compound & method & d_TS(ad–Pd), shortest, lowest-barrier hop [Å] & saddle-point height over the outermost atom of the clean surface, lowest-energy hopping path [Å] & Bader charge at the transition state of the lowest-barrier hop [e] & size of the adatom's Hirshfeld spin moment at the activated state of the easiest hop [μB] \\
\hline
Ga_1 on Pd(111) & GGA-PBEsol & 2.37 & 1.85 & 0.51 & 0.00 \\